DFT results

With r2SCAN meta-GGA, we obtain for ZrTa<sub>2</sub>Al (space group P4mm, #99) a resistivity × MFP, worst axis of 16.6 ×10⁻¹⁶ Ω m².

Calculations on LiCeI<sub>3</sub> (space group P2<sub>1</sub>/m, #11) with r2SCAN+U yield a net magnetic moment μ of 0.40 μB per atom.

With r2SCAN meta-GGA, we obtain for Pd<sub>8</sub>Si<sub>2</sub>As (space group C2/m, #12) an absorption cross section per particle volume (C<sub>abs</sub>/V) for a small sphere immersed in water, 400 to 700 nm of 18 μm²/μm³ and an absorption cross section per particle volume (C<sub>abs</sub>/V) for a small sphere immersed in water, 700 to 1350 nm of 6.3 μm²/μm³.

Calculations on NaTlNpTe3 (space group P21/m) with r2SCAN+rVV10 yield a net magnetic moment μ of 0.00 μB per atom.

With r2SCAN+rVV10, we obtain for Rb3VO3S (space group R3c) a computed direct band gap of 3.57 eV.

With r2SCAN meta-GGA, we obtain for Rh<sub>3</sub>PtSi<sub>2</sub> (space group Pmc2<sub>1</sub>, #26) an optical dielectric constant (real part, 633 nm) of 0.89 and an imaginary dielectric function ε<sub>2</sub>(633 nm) of 20.

With r2SCAN meta-GGA, we obtain for YNiIn (space group P-62m) a CIE L* of 78, a CIELAB a* of -4, a b* (CIELAB color) of 3 and a C*<sub>ab</sub> of 5.

Calculations on SrIr<sub>2</sub>Zn<sub>3</sub> (space group Cmcm, #63) with r2SCAN meta-GGA yield a partial DOS of Sr 4d states at E<sub>F</sub> per eV and Sr atom of 0.43, a partial DOS of Ir 5d states at E<sub>F</sub> per eV and Ir atom of 0.85 and a partial DOS of Zn 3d states at E<sub>F</sub> per eV and Zn atom of 0.024.

With r2SCAN meta-GGA, we obtain for Ti<sub>4</sub>AuSiC<sub>2</sub> (space group P-6m2, #187) a density of states at the Fermi energy including spin-orbit interaction of 0.56 per eV per atom.

Calculations on Pd<sub>12</sub>Sn<sub>3</sub>Sb (space group P4/mmm, #123) with r2SCAN meta-GGA yield a DOS(E<sub>F</sub>) of 0.21 per eV per atom.

Calculations on SrGa (space group Cmcm, #63) with r2SCAN meta-GGA yield a principal EFG component V<sub>zz</sub> at the Ga site of -4.90 ×10²¹ V/m², a η<sub>Q</sub>(Ga) of 0.30, a Ga quadrupolar coupling constant C<sub>Q</sub> (absolute value) of 20.3 MHz and a position of the highest-frequency peak in the gallium NQR spectrum of 10.3 MHz.

With r2SCAN meta-GGA, we obtain for Pd<sub>6</sub>CuSn<sub>2</sub> (space group P4<sub>2</sub>/mnm, #136) an optical dielectric constant (real part, 633 nm) of -8.0 and an imaginary dielectric function ε<sub>2</sub>(633 nm) of 13.